Calculated properties

Q: What does DFT (r2SCAN) give for a regular N atom near the interface of Si4O5N2 on Si(001) (0.1 Å into the amorphous Si4O5N2 from interface 2, total charge +1, reaction: H in a bond of the channel → H on the interface's N) (remark: one path at one site in one model; not checked against measurements)?
A: The back-reaction barrier, E_b,rev is 1.83 eV.

Task: estimate the HSE06-D3(BJ)//r2SCAN+rVV10 result for the reaction GaCl3(g) → GaCl2* + Cl* (dissociative adsorption; GaCl2 goes to the P atom and Cl to the In atom) at two bonded surface atoms (bare In and bare P) on clean cation-polar (A) InP(111)-2×2 surface (cell cross-section 1.80 nm² parallel to the surface) (remark: r2SCAN+rVV10 missed its lab check on barriers; other bonds change too).
Answer: reverse barrier height E_b,rev 0.92 eV

Q: What does r2SCAN+rVV10 give for a normal Al–O bond near the Al2O3/Ge interface on the (001) face (0.9 Å into the amorphous Al2O3 from interface 1, the upper (001) face of Ge against Al2O3, total charge 0, reaction: Al-O + HF → Al-F + H-O) (remark: one path at one site in one model; a route with other bond changes is lower; the end is hardly a minimum; not checked against measurements)?
A: The back-reaction barrier, E_b,rev is 0.01 eV.

Q: What does RPBE//r2SCAN+rVV10 give for the etch step (*Si)SiF3 + HCl(g) → *SiH + SiClF3(g) (HCl breaking the last Si-Si back bond; once the site has reacted with 2 HF) on Si(110), with one H on each top Si atom (1.25 nm² cell) (remark: r2SCAN+rVV10 missed its lab check on barriers; a lower path may exist; may include the relief of strain in an etched pit)?
A: The E(TS) − E(adsorbed products) is 5.68 eV.

Q: What does rev-vdW-DF2//r2SCAN+rVV10 give for the etch step (*N)GeF3 + HF(g) → *NH + GeF4(g) (HF breaking the last Ge-N back bond; once the site has reacted with 2 HF; Ge in place of the reacting Si atom; the site also has a dative bond to *NH; the site also has a dative bond to *NH2) on β-Si3N4(0001) surface with 6.0 NH2 groups and 6.0 NH groups per nm² (computational cell spanning 1.50 nm² in the surface plane) (remark: r2SCAN+rVV10 missed its lab check on barriers; a higher saddle may lie on the way; other bonds change too; the by-product is still bonded; the reference surface relaxed to a lower form)?
A: The E(TS) − E(adsorbed products) is 1.76 eV.

Task: estimate the ωB97M-V//r2SCAN+rVV10 with a CCSD(T) cluster correction result for the etch step (*O)3Si(OH) + HF(g) + NH3(g) → (*O)3SiF + H2O(g) + NH3(g) (HF replacing OH, with NH3 as the proton's relay) on hydroxylated α-cristobalite SiO2(101) with 4.9 single silanols per nm² (simulation cell with a 1.63 nm² cross-section parallel to the surface) (remark: r2SCAN+rVV10 missed its lab check on barriers; a higher saddle may lie on the way; the saddle covers only a later part of the step; the saddle covers only part of the step).
Answer: reverse reaction barrier with the products still adsorbed 0.80 eV

Task: estimate the DFT (r2SCAN) result for three-coordinated Si defect (2 × Si, 1 × O neighbors) near the interface of Si(001) with Al2O3 (0.6 Å into the Si from interface 1, the upper (001) face of Si against Al2O3, total charge 0, reaction: Si-H → bare Si + H on a nearby anion) (remark: one path at one site in one model; the products have a lower arrangement; the same calculation in HSE06 missed its lab check).
Answer: back-reaction barrier, E_b,rev 0.17 eV and total-energy change from initial to final state 1.75 eV

Task: estimate the DFT (r2SCAN) result for a Si dangling bond (backed by three Si, a centre of the Pb family) near the interface of Si(001)/SiO2 interface, model 2 (1.1 Å into the Si from interface 1, total charge +1, reaction: Si-H → bare Si + H in a nearby bond) (remark: one path at one site in one model; the same calculation in HSE06 missed its lab check).
Answer: back-reaction barrier, E_b,rev 0.69 eV

Q: What does HISS give for a Ga DB backed by three N atoms near the GaN(1-100)/SiO2 interface (0.7 Å into the GaN from interface 2, total charge +1, reaction: Ga-H + H on an anion → bare Ga + H2) (remark: one path at one site in one model; not checked against measurements)?
A: The back-reaction barrier, E_b,rev is 0.35 eV.

Task: estimate the RPBE//r2SCAN+rVV10 result for the etch step *Ga + *NH2 + HF(g) + NH3(g) → *Ga-F + NH3(g) + NH3(g) (HF turning NH2 into NH3, with NH3 as the proton's relay) on GaN(10-10) with all top-layer Ga and N atoms singly terminated by NH2 and H, respectively (computational cell spanning 0.99 nm² in the surface plane) (remark: not checked against measurements; a barrierless path may exist; a higher saddle may lie on the way; the saddle covers only a later part of the step; the saddle covers only part of the step).
Answer: reverse barrier from an intermediate 0.09 eV

Task: estimate the HSE06+D3(BJ) result for an O dangling bond (backed by one Al) near the interface of amorphous Al2O3 on monolayer MoS2 (0.9 Å into the amorphous Al2O3 from interface 2, total charge 0, reaction: O-H → bare O + H on a nearby anion) (remark: one path at one site in one model; the atom ends bonded to another, not bare; a route with other bond changes is lower; not checked against measurements).
Answer: back-reaction barrier, E_b,rev 0.28 eV

Q: What does r2SCAN+rVV10 give for the etch step SF4(g) → F (on 1 Ni) + SF3 (on 2 Ni and 1 O), with the surface's Ni-O parted (SF4 breaking its S-F bond) on NiO(100) at zero adsorbate coverage (simulation cell with a 1.38 nm² cross-section parallel to the surface) (remark: not checked against measurements; no Hubbard U; the path starts from an adduct; the saddle covers only a later part of the step; the saddle covers only part of the step)?
A: The transition-state energy relative to the final state, E_TS − E_FS is 0.15 eV.

Task: estimate the rev-vdW-DF2//r2SCAN+rVV10 result for the reaction C2H5* → H* + C2H4(g) (β-hydride elimination; the group's β H atom goes to a surface Ga atom that is bonded to its site) at the two atoms of one dimer (As-C2H5 and bare As) on GaAs (001) (beta2(2x4) reconstruction, otherwise clean) (topmost dimer, cell area 2.55 nm²) (remark: not checked against measurements; the saddle covers only part of the step).
Answer: back-reaction barrier (largest minimum-to-saddle climb) 0.42 eV

Task: estimate the HSE06-D3(BJ)//r2SCAN+rVV10 result for the reaction Si2H6(g) → Si2H5* + H* (dissociative adsorption; Si2H5 goes to the P atom and H to the Ge atom) at the two atoms of one dimer (bare Ge and bare P) on clean Ge(001)-2×1 (2.56 nm² cell) (remark: r2SCAN+rVV10 missed its lab check on barriers).
Answer: reverse barrier height E_b,rev 1.49 eV

Task: estimate the DFT (r2SCAN) result for an O vacancy near the interface of HfO2/SiO2 on the Si(110) substrate (4.8 Å into the amorphous HfO2 from interface 2, the first interface of SiO2 with HfO2, total charge +1, reaction: H in the O vacancy → the vacancy + H on a nearby anion) (remark: one path at one site in one model; the products have a lower arrangement; not checked against measurements).
Answer: back-reaction barrier, E_b,rev 0.16 eV and total-energy change from initial to final state 2.69 eV

Q: What does HISS give for an O vacancy near the interface of SiO2 on Si0.75Ge0.25(001) strained to Si (5.7 Å into the amorphous SiO2 from interface 1, total charge 0, reaction: Si-Si + NH3 → Si-NH2 + H-Si) (remark: one path at one site in one model; an end point may not be fully relaxed; may include a change elsewhere in the stack; not checked against measurements)?
A: The back-reaction barrier, E_b,rev is 2.44 eV.

Q: What does HSE06-D3(BJ)//r2SCAN+rVV10 give for the reaction O-Ga(NMe2)2* + H2O → O-Ga(NMe2)(OH)* + HNMe2 (co-reactant's ligand exchange; following O-H* + Ga(NMe2)3 → O-Ga(NMe2)2* + HNMe2; the grafted Ga is bonded to one O and one OH of the surface) on hydroxyl-terminated β-Ga2O3(010), 5.8 terminal OH and 5.8 bridging OH per nm² (cell cross-section 1.37 nm² parallel to the surface) (remark: r2SCAN+rVV10 missed its lab check on barriers; a higher saddle may lie on the way; the saddle covers only a later part of the step; the saddle covers only part of the step)?
A: The reverse activation barrier measured from the adsorbed final state is 0.55 eV.

Q: What does r2SCAN+rVV10 give for the reaction AlCl3(g) → AlCl2* + Cl* (dissociative adsorption; AlCl2 goes to the Al adatom and Cl to the Al rest atom) at an adatom and the nearest rest atom (bare Al and bare Al) on AlN (0001) surface, 2×2, Al adatoms, otherwise adsorbate-free (cell cross-section 1.00 nm² parallel to the surface) (remark: this method missed its lab check on barriers; a barrierless path may exist; a lower path may exist; one fragment hasn't reached its own site; other bonds change too; the saddle may be that of another motion)?
A: The reverse barrier height E_b,rev is 0.71 eV.

Task: estimate the HISS result for an O vacancy near the interface of Al2O3 on In-terminated InP(001) (0.1 Å into the amorphous Al2O3 from interface 1, the upper cation-terminated (001) face of InP against Al2O3, total charge 0, reaction: the O vacancy + H2 → 2 H on its cations) (remark: one path at one site in one model; the products have a lower arrangement; not checked against measurements).
Answer: back-reaction barrier, E_b,rev 1.27 eV and total-energy change from initial to final state -0.24 eV

Task: estimate the RPBE//r2SCAN+rVV10 result for the etch step (*Ge)SiCl3 + *Ge-Cl → *Ge + *Ge + SiCl4(g) (SiCl4 leaving, with a neighbour's Cl; once the site has reacted with 2 Cl2) on (100)-oriented Si0.5Ge0.5 with a 2×1 surface whose dimer atoms each carry one Cl (at the Si that starts bonded to Cl at 2.07, Cl at 2.07, Cl at 2.08, Cl at 2.68 and Ge at 2.55 Å, whose 2.55 Å bond breaks, 1.22 nm² cell) (remark: r2SCAN+rVV10 missed its lab check on barriers; includes the strain of a crowded layer; may include the relief of strain in an etched pit; one random arrangement of the alloy).
Answer: E(TS) − E(adsorbed products) 3.85 eV

Task: estimate the HISS result for a C dangling-bond centre (C adatom over second-layer C, three Si neighbours) near the SiO2 interface of polar-face 4H-SiC (0.5 Å into the amorphous SiO2 from interface 1, the Si face, (0001), of 4H-SiC against SiO2, total charge 0, reaction: C• + HF → C-F + H) (remark: one path at one site in one model; a route with other bond changes is lower; the released atom ends up bonded, not free; an end point may not be fully relaxed; the climb out of an intermediate well exceeds this barrier; more than one step, with one saddle converged; not checked against measurements).
Answer: back-reaction barrier, E_b,rev 2.32 eV

Q: What does HSE06-D3(BJ)//r2SCAN+rVV10 give for the reaction ZrCp(NMe2)3 → Zr(C5H5)(NMe2)2* + NMe2* (dissociative adsorption) on pristine wurtzite ZnO(10-10) (cell cross-section 1.34 nm² parallel to the surface) (remark: r2SCAN+rVV10 missed its lab check on barriers; a higher saddle may lie on the way; a lower path may exist; crowded by its periodic images; the saddle covers only a later part of the step; the saddle covers only part of the step)?
A: The reverse barrier height E_b,rev is 0.98 eV.

Q: What does r2SCAN+rVV10 give for the reaction TiCl4 → TiCl3* + Cl* (dissociative adsorption) on Mo(110) with a 0.5 ML p(2×1) O overlayer in threefold hollow sites (cell cross-section 1.12 nm² parallel to the surface) (remark: this method missed its lab check on barriers; a higher saddle may lie on the way; the saddle covers only a later part of the step; the saddle covers only part of the step)?
A: The reverse barrier height E_b,rev is 0.44 eV.

Task: estimate the ωB97M-V//r2SCAN+rVV10 result for the reaction S-H* + SiMe3(NMe2) → S-SiMe3* + HNMe2 (first ligand exchange) on zinc-blende ZnS(110), with one H2S for each top Zn, a third of them split into SH and H (1.22 nm² cell) (remark: r2SCAN+rVV10 missed its lab check on barriers; a barrierless path may exist; a higher saddle may lie on the way; a lower path may exist; the reference surface relaxed to a lower form; the saddle covers only a later part of the step; the saddle covers only part of the step).
Answer: reverse activation barrier measured from the adsorbed final state 1.12 eV

Task: estimate the r2SCAN+rVV10 result for the reaction NH3(g) + H* → NH2* + H2(g) (exchange with a surface group; the molecule's H atom bonds to the surface group's H atom, and the rest of the molecule stays on the surface) at a surface In atom on hydrogen-covered InN(0001) (0.75 ML H coverage, 1.30 nm² surface cell) (remark: not checked against measurements; a higher saddle may lie on the way; the barrier may be largely the molecule's release from another site; the saddle covers only a later part of the step; the saddle covers only part of the step; the saddle may be that of another motion).
Answer: reverse activation barrier measured from the adsorbed final state 0.35 eV

Task: estimate the rev-vdW-DF2//r2SCAN+rVV10 result for the reaction Si3H8(g) → Si2H5* + SiH3* (dissociative adsorption; Si2H5 goes to the Ge atom and SiH3 to the Sn atom) at the two atoms of one dimer (bare Ge and bare Sn) on otherwise H-covered Ge(001)-2×1 (2.56 nm² cell) (remark: r2SCAN+rVV10 missed its lab check on barriers; one fragment hasn't reached its own site; other bonds change too).
Answer: reverse barrier height E_b,rev 0.22 eV

Task: estimate the rev-vdW-DF2//r2SCAN+rVV10 result for the etch step *GaBr + HBr(g) → *GaBr-Br + H (on 1 Sb), where Br is shared with Ga (HBr splitting its H-Br bond; once the site has reacted with 1 HBr) on bare GaSb(110) (1.58 nm² cell) (remark: not checked against measurements; a barrierless path may exist; a higher saddle may lie on the way; the molecule first splits at other atoms; the saddle covers only a later part of the step; the saddle covers only part of the step).
Answer: back-reaction barrier 0.16 eV

Task: estimate the RPBE//r2SCAN+rVV10 result for the etch step (*C)SiF3 + HF(g) + H2O(g) → *CH + H2O(g) + SiF4(g) (HF breaking the last Si-C back bond, with H2O as the proton's relay; once the site has reacted with 2 HF) on H-terminated 4H-SiC(0001) (one H per surface Si atom) (computational cell spanning 0.98 nm² in the surface plane) (remark: r2SCAN+rVV10 missed its lab check on barriers; a barrierless path may exist; a higher saddle may lie on the way; a lower path may exist; may include the relief of strain in an etched pit; on the hexagonally stacked one of this polytype's two terraces; the saddle covers only a later part of the step; the saddle covers only part of the step).
Answer: E(TS) − E(adsorbed products) 5.02 eV